## WCr (Imma), (001) surface, 17.0 Å film
HISS+SOC results
E<sub>vac</sub> − E<sub>F</sub>: 5.07 eV